DFT results

formula & symmetry & case & method & remark & formation energy from the elements [eV atom⁻¹] \\
\hline
Ir2USi2 & P4/nmm, No. 129 & - & HSE06 hybrid DFT & not the ground state; doubtful: it includes the strain energy of another functional's geometry & -1.17 \\
PtHg7 & Fm-3m & - & rMS-RPBEl & doubtful: it includes the strain energy of another functional's geometry & 0.19 \\
AgBaSi6 & P4/mmm, No. 123 & - & DFT (PBEsol) & - & 0.01 \\
CoIr2Y2 & Immm, No. 71 & - & WC & - & -0.58 \\
InZnLiSe3 & Cm, No. 8 & - & WC & doubtful: it includes the strain energy of another functional's geometry & -0.77 \\
C4N5S3 & P-1, No. 2 & - & vdW-DF2 & doubtful: it includes the strain energy of another functional's geometry & 0.32 \\
CuSbSeTe & R-3m, No. 166 & - & r²SCAN+D3(BJ) & - & -0.11 \\
NiPtCo2 & P4/mmm, No. 123 & - & PET-OMat-S (machine-learned potential) & - & -0.07 \\
Ti3NbSe6Te2 & P3m1, No. 156 & - & r²SCAN+D3(BJ) & - & -1.00 \\
niobium monoarsenide & I41md, No. 109 & - & BEEF-vdW & - & -0.63 \\
Zr6In2N & P4/mmm & - & DFT-LDA & doubtful: it includes the strain energy of another functional's geometry & -0.76 \\
Ca2Li2STeF2 & P4mm & - & r²SCAN+rVV10 & - & -2.64 \\
Cu3LaO4 & Pm-3n, No. 223 & - & mBEEF & doubtful: it includes the strain energy of another functional's geometry & -1.58 \\
Bi2NiCoCe & P4/nmm, No. 129 & - & DFT (PBEsol) & - & -0.24 \\
AlRhMnNb & F-43m, No. 216 & - & HSE06 hybrid DFT & - & -0.35 \\
C2H7ClN4O4Se & P-1 & - & rVV10 & - & -0.21 \\
AuRhMg4 & Cmmm, No. 65 & - & RPA@r²SCAN & - & -0.37 \\
InTe2 & P-3m1, No. 164 & - & PET-OMAD-S (machine-learned potential) & doubtful: it includes the strain energy of another functional's geometry & -0.14 \\
Zn6AuMn & P4/mmm, No. 123 & FM state & MS0 & doubtful: it includes the strain energy of another functional's geometry & -0.11 \\
Al2YLa & P4/mmm, No. 123 & - & vdW-DF-cx & doubtful: it includes the strain energy of another functional's geometry & -0.42 \\
CdBeSeTe & P-4m2, No. 115 & - & r2SCAN meta-GGA & - & -0.59 \\
Ga3B3As4Bi2 & P3m1 & - & PBEsol+D3(BJ) & doubtful: it includes the strain energy of another functional's geometry & 0.22 \\
LuNiSi & I41md & - & MACE-MPA-0 (machine-learned potential) & - & -0.79 \\
PdIrFe4Si2 & P-4m2, No. 115 & - & PET-OMat-S (machine-learned potential) & - & -0.28 \\